Computed values

Crystal  Space group  System  Method  Remark  Result
theta-alumina  -  complex formed by a Ga-for-Al substitution and an O monovacancy, charge +1, spin 1/2, on the Al site with 4 O at a mean 1.77 Å and the O site with 3 Al at a mean 1.83 Å, about Cs symmetry, nucleus: O with 4 Al at 1.85 to 2.00 Å, 4.05 Å from the atom with the most spin  PBEsol on HSE06 geometries  this charge is never the stable one; the sign means little, as η is near 1  ¹⁷O quadrupolar coupling constant CQ -1.76 MHz
Si2N2O (disilicon dinitride oxide)  Cmc2_1  Sc-for-Si substitution, charge 0, spin 1/2, about C1 symmetry, nucleus: Sc with 1 O at 1.87 Å and 4 N at 1.98 to 2.86 Å, part of the defect, 2.19 Å from the atom with the most spin  PBEsol on HSE06 geometries  transition-metal guests' couplings missed their lab check  Fermi contact hyperfine coupling of ⁴⁵Sc -14.6 MHz; axial ⁴⁵Sc HFC parameter b (A∥ = A_iso + 2b) -0.58 MHz
*CoH(PF3)4 + *H → *Co(PF3)4 + *H2 on the mixed Co/Si-terminated CoSi2(110) surface  -  -  harmonic transition-state theory on optB88-vdW//rev-vdW-DF2  the same calculation in rev-vdW-DF2 missed its lab check on barriers  base-10 logarithm of the per-site forward rate constant in s⁻¹ at 200 °C and unit coverages 7.4; base-10 logarithm of the per-site forward rate constant in s⁻¹ at 300 °C and unit coverages 8.5; base-10 logarithm of the per-site forward rate constant in s⁻¹ at 400 °C and unit coverages 9.3; log10 of the site-normalized backward rate constant in s⁻¹ at unit coverages, 300 °C 11.9
hexagonal boron nitride  -  complex formed by a N antisite on the B site and the H interstitial, at the measured lattice, charge -2, spin 1/2, about C1 symmetry, nucleus: N with 1 N at 1.35 Å and 2 B at 1.44 to 1.51 Å, 1.35 Å from the atom with the most spin  r²SCAN on HSE06 geometries  -  e²Qq/h (¹⁴N) 3.67 MHz; N↑ − N↓ in the atom's Voronoi cell 0.349 electrons
amorphous In-Zn oxide (In:Zn = 2:1)  -  Zn atom (bonded to 4 O at 2.00 to 2.02 Å), defect-free, quenched sample 8  LAK on r²SCAN geometries  such values missed their lab check; a learned potential made the glass  zinc-67 quadrupolar coupling C_Q 11.4 MHz
bare Nb(110) surface  -  ordered monolayer of the thiol C12H26S (R-SH → RS* + ½ H2, R = dodecyl), molecules packed at 5.21 per nm², 2 to a cell  rev-vdW-DF2  not checked against measurements  average reaction energy per adsorbate (uncoated surface and gas as reference, negative = favourable) -3.48 eV; SAM formation energy per area vs the unfunctionalized surface and gas-phase precursor (favorable when negative) -18.1 eV/nm²; work function Φ of the uncoated substrate 4.68 eV
the gas-phase dissociative electron attachment e⁻ + MnCp2 → MnCp + Cp⁻  -  -  CCSD(T)//ωB97X-D3(BJ)  not checked against measurements; some of this molecule's thresholds have a large triples correction; a ground state's spin is unsure  thermodynamic threshold energy at 0 K 1.22 eV
aqueous reaction CH3C(O)OOH + H16GeO2Si9 (SMILES O[Si]1(O)[SiH]2[SiH2][SiH]3[SiH2][SiH]([SiH2]2)[SiH2][GeH]1[SiH2]3) → CH3COOH + H16GeO3Si9 (SMILES O[Si]1(O)[O][GeH]2[SiH2][SiH]3[SiH2][SiH]([SiH2][SiH]1[SiH2]3)[SiH2]2)  -  un-ionized molecules at 1 M in pure water, without explicit solvation  ωB97M-V/C-PCM//B3LYP-D4  checked against only a few measurements  Gibbs free energy of reaction at 25 °C -446.3 kJ mol⁻¹
solid Ti(C17H29)(C7H7) (C17H29 has SMILES CC(C)(C)c1cc(C(C)(C)C)[c-](C(C)(C)C)c1, C7H7 has SMILES C1=CC=C[CH-]C=C1)  -  hypothetical molecular crystal isostructural with its zirconium counterpart, space group P21/c, 4 formula units per primitive cell  rev-vdW-DF2  -  ρ 1.213 g/cm^3; lattice parameter along the unique axis 20.604 angstrom
MoC (molybdenum monocarbide)  P-6m2  Ga diffusing by the vacancy mechanism, on the Mo sublattice, in a pair with one Mo vacancy  r2SCAN  not checked against measurements; the host rearranges differently round the pair and the lone vacancy  vacancy–solute binding energy, positive for attraction 0.74 eV
the transition state of the gas-phase reaction Mo(MeCp)(CO)(NO) + Si(CH3)(OSiH3)3 → Mo(Si(OSiH3)3)(MeCp)(CH3)(CO)(NO)  -  singlet path; second reactant: a molecular model of a methyl; surface modeled: a low-k organosilicate  ωB97X-D3(BJ)  -  distance between the Si and C atoms of the bond being broken 1.94 angstrom; MBO(Si–C) for the breaking bond 0.87; length of the developing molybdenum–silicon bond 2.79 angstrom; Mayer bond order (MBO) of the Mo–Si bond being formed 0.30; length of the developing molybdenum–carbon bond 2.46 angstrom; Mayer bond order (MBO) of the Mo–C bond being formed 0.37
HfO2:Sc (Pca2₁, 12.5% cation-site substitution, 3.12% of O sites vacant for charge balance)  -  Hf28Sc4O62 SQS (one configuration), (111) film strained biaxially by +2%, collective polarization reversal, o-t-o path  r²SCAN+rVV10  the tetragonal structure is distorted  average anion displacement during polarization switching, measured against the cations 0.466 angstrom; average dynamical charge per anion along the switching path -1.95 e
GaN(10-10), with one F on each top Ga and one H on each top N  -  Hf atom (in C8H25HfN4; bonded to 4 N, and to 2 F of the surface) of reacted Hf(NMe2)4 (turned into C8H25HfN4 (with H from the slab, on F)), surface coverage 1.01 nm⁻²  r²SCAN on r²SCAN+rVV10 geometries  other products may be lower  ground-state Bader charge of Hf 2.47 e; Bader charge of Hf with the core hole (hole charge included) 2.50 e; ΔN_Bader of the adsorbate (core-hole state minus ground state, overestimates charge transfer) 0.14
O2 on GaAs(100)-(2×2) terminated by As-S dimers  -  associative (non-dissociative) adsorption at 0.78 nm⁻²  r²SCAN+rVV10  at best metastable, as a reacted form is lower in r2SCAN+rVV10; a bond of the surface opens  slab deformation energy 1.73 eV; energy cost of distorting the adsorbate from its free geometry to its adsorbed geometry 1.59 eV; adsorbate-slab interaction energy, excluding deformation energies -4.45 eV; nonlocal vdW term of the adsorption energy -0.13 eV; zero-point energy change upon adsorption (ΔZPE) 0.05 eV; maximum harmonic frequency of the adsorbate 799 cm⁻¹
CH3CH2I(ads) → CH3CHI(ads) + H(ads) on Me-amd-precovered (2.5 nm⁻²) Ir(111)  -  1.61 nm² cell, Me-amd: N,N'-dimethylacetamidinate  rev-vdW-DF2  this method missed its lab check on clean surfaces' barriers; any barrier to entering the layer is left out  transition-state energy relative to the gas-phase reactant 0.30 eV
a-SiOₓ (x = 1.75, Si40O70 model)  -  reaction Si-O + H2 → Si-H + H-O of one molecule with one Si-O bond, at a typical Si–O–Si linkage of 123°, breaking bond 1.61 Å, target Si bonded to 4 O, leaving O to 2 Si  PBE0-D3(BJ) on r²SCAN+rVV10 geometries  barely checked against measurements; the glass is a bond-switching model; probably about 0.2 eV too low, to judge by coupled cluster on molecules; the highest of 2 saddles  energy of the transition state with respect to the separated reactants (free molecule and glass) 2.72 eV; E_act with respect to the molecule's most favorable state next to the bond 2.83 eV
β-Si3N4(0001) slab capped with 6.0 OH/nm² and 6.0 NH/nm²  -  etch step (*N)SiF3 + HF(g) + HF(g) → *NH + HF(g) + SiF4(g) (HF breaking the last Si-N back bond, with a second HF as the proton's relay; once the site has reacted with 2 HF), simulation cell of 1.50 nm²  rev-vdW-DF2//r²SCAN+rVV10  not checked against measurements; the adsorbed state has already changed a bond; the surface is metastable, as it has a lower form  total adsorption energy of the two co-adsorbed reactants (negative for exothermic adsorption) -1.09 eV
Si–N bond cleavage by H3PO4 together with H3O⁺ in the silicon nitride cluster model Si(OH)3-N(SiH3)2 in aqueous solution  -  associative route in 1 M pre-associated etchant with 3 extra explicit solvent waters  PBE0-D3(BJ)/SMD//B3LYP-D4  this method missed its lab check  Gibbs free energy of the reactant complex relative to the separated reactants at 25 °C 14.9 kJ mol⁻¹; ΔG_TS1 relative to the sum of the isolated reactants (Si–O bond making, T = 25 °C) 62.9 kJ mol⁻¹; free energy ΔG of the reaction intermediate referenced to infinitely separated reactants (adduct, 25 °C) 31.2 kJ mol⁻¹; Gibbs free energy of TS2 (Si–N bond cleavage) relative to the separated reactants at 25 °C 40.5 kJ mol⁻¹; relative Gibbs energy of the post-reaction complex (25 °C, separated reactants as zero) -16.7 kJ mol⁻¹
reaction Ti(N(CH3)2)3(Cp)* + H* → Ti(N(CH3)2)2(Cp)* + HN(CH3)2* on Si-terminated TiSi(210) (axes b < c < a)  -  -  harmonic transition-state theory on r²SCAN+rVV10//rev-vdW-DF2  the same calculation in rev-vdW-DF2 missed its lab check on barriers; only an estimate, as no saddle converged; further bonds break past the saddle  base-10 logarithm of the per-site forward rate constant in s⁻¹ at 200 °C and unit coverages -2.2; base-10 logarithm of the per-site forward rate constant in s⁻¹ at 300 °C and unit coverages 0.4; base-10 logarithm of the per-site forward rate constant in s⁻¹ at 400 °C and unit coverages 2.2; log10 of the site-normalized backward rate constant in s⁻¹ at unit coverages, 300 °C -12.3
reaction Cu(Cp)* → Cu* + (Cp)* on Al/Cu-terminated η2-CuAl(001) (axes b < c < a)  -  -  r²SCAN+rVV10//rev-vdW-DF2  the same calculation in rev-vdW-DF2 missed its lab check  intrinsic activation energy of the surface step, from the adsorbed reactant 0.76 eV
monoclinic HfO2  P21/c  Lu on Hf's site next to Sc on Hf's site, charge -1, spin 1/2, about C1 symmetry, nucleus: Hf with 7 O at 2.03 to 2.27 Å, 3.87 Å from the atom with the most spin  DD-PBE0 on HSE06 geometries  this charge is never the stable one  N↑ − N↓ in the atom's Voronoi cell 0.000 electrons
dissociation of adsorbed CH2CCH into adsorbed CHCCH and H on Mo/Si-terminated tetragonal MoSi2(110)  -  -  r²SCAN+rVV10//rev-vdW-DF2  not checked against measurements  energy of reaction with all species adsorbed separately 0.34 eV
wurtzite AlN  P63mc  Ti on Al's site next to Y on Al's site, charge 0, spin 1/2, about Cs symmetry, nucleus: Y with 5 N at 2.16 to 2.90 Å, part of the defect, 3.14 Å from the atom with the most spin  PBEsol on HSE06 geometries  hardly checked against measurements for such a metal; the isotropic part lacks core polarization  ⁸⁹Y isotropic hyperfine coupling constant 0.87 MHz; Y-89 axial HFCC b (A∥ = a_iso + 2b) -1.19 MHz
a-SiO2/ML-MoS2  -  Mo atom (bonded to 5 S at 2.35 to 2.39 Å; 4.1 Å from the defect's centre; 3.0 Å into the monolayer MoS2 from the other interface) at an S vacancy with added 2 F (charge -1; spin moment 1 μB; 0.7 Å into the monolayer MoS2 from the interface) in a stack  r²SCAN ΔSCF on HSE06+D3(BJ) geometries  atoms' shifts narrowly missed their lab check; one small model of the interface; the mean of any spin-split line; includes a wider rearrangement of the stack; atoms move off their sites  Mo 3d CLS referenced to the mean line inside the monolayer MoS2 without the defect -0.74 eV
an O vacancy with 2 N in place of 2 O beside it near the interface of amorphous HfO2 on amorphous SiO2  -  1.2 Å into the amorphous HfO2 from interface 1  HISS  one site in one model; a nearby site is lower; a lower state of another sort isn't counted; the same calculation in HSE06 missed its lab check  0/-1 trap level above the valence band edge of amorphous HfO2 4.86 eV
supported Nb cluster of 6 atoms on α-SiO2(101) (cristobalite) with 4.9 single SiOH/nm²  -  no reaction with the surface  r²SCAN+rVV10  this method missed its lab check; rests on an intact structure that is metastable against reacting with the surface; the flat form isn't level  ΔE(upright or heaped − flat-lying) -2.74 eV
gaseous LaCl2(NHtBu)  -  name: (tert-butylamido)dichlorolanthanum  r²SCAN-D4//ωB97X-D3(BJ)  not checked against measurements  vertical ionisation energy (VIE) 8.33 eV; adiabatic ionisation potential (AIP) for forming the rearranged cation 7.60 eV; vertical first electron affinity 0.95 eV; adiabatic electron affinity EA_ad 1.03 eV; E(neutral) − E(anion) at the anion's equilibrium geometry 1.11 eV
amorphous Y2O3  -  reaction Y-O + H2 → Y-H + H-O of one molecule with one Y-O bond, at one 2.28 Å bond picked for a low product, with the attacked Y bonded to 6 O, and the leaving O to 4 Y at angles of 89°, 100° and 134° to the bond  r²SCAN on r²SCAN+rVV10 geometries  the same calculation in r2SCAN+rVV10 missed its lab check on reaction energies; a learned potential made the glass; other bonds change too; the search is unsure in glasses with a metal; the attacked bond doesn't fully break  ΔEr with respect to the isolated gas molecule and the empty glass host (exothermic if < 0) 0.02 eV
clean Co(0001) surface  -  surface Co atom (bonded to 9 Co, and to Zn of the adsorbate; level with the adsorbate-free surface's top heavy atom; one of 3 alike) beside the adsorbed product of the step ZnEt* → Zn* + Et* (earlier: ZnEt2 dissociates at its bond to Et), surface coverage 1.19 nm⁻²  r²SCAN ΔSCF on r²SCAN+rVV10 geometries  its lab check passed, but had no case like this; its calibration, in a metal, may not carry over; the product may have lower forms; about the mean of a spin-split line  binding energy of the Co 2p3/2 photoemission line (zero at the Fermi level, calibrated using one measured line) 778.36 eV
aqueous cleavage of the Si-O bond of Si(OH)2-O in the ring Si(OH)2O(SiH2O)3 (a cluster model of SiO2) by HF2⁻ with NH4⁺  -  3 additional explicit water molecules, 1 M preassociated etchant, alternative associative pathway, not the lowest path found  r²SCAN-D4/SMD//B3LYP-D4  this method missed its lab check  Gibbs free energy barrier at 25 °C (largest rise from the reactants or any preceding minimum) 45.7 kJ mol⁻¹
non-crystalline Ta2O5 with 4.7 surface OH per nm²  -  reaction O-H* + O-Hf(NEtMe)3* → (O)2Hf(NEtMe)2* + HNEtMe (later ligand exchange; following O-H* + Hf(NEtMe)4 → O-Hf(NEtMe)3* + HNEtMe; the grafted Hf is bonded to one O and one OH of the surface), A = 1.27 nm² per surface cell  rev-vdW-DF2//r²SCAN+rVV10  not checked against measurements; may be largely strain; one patch of a glass that a learned potential made  overall reaction energy, products separated -0.28 eV; ΔE(ads. products), pre-desorption reaction energy -1.11 eV; desorption energy of the volatile product 0.83 eV
amorphous oxide of In and Zn in the atomic ratio 1:1  -  O atom (bonded to 1 In and 3 Zn; 2.67 Å from the defect) at an O vacancy holding two H (charge 0; as two H on metals; the missing O was bonded to 3 In; nearest metals In at 1.9 Å, In at 2.3 Å, In at 2.4 Å, Zn at 3.2 Å and Zn at 3.3 Å)  LAK on r²SCAN geometries  such values missed their lab check; a learned potential made the glass; includes a lasting rearrangement of the glass  ¹⁷O quadrupole coupling constant (C_Q) 1.08 MHz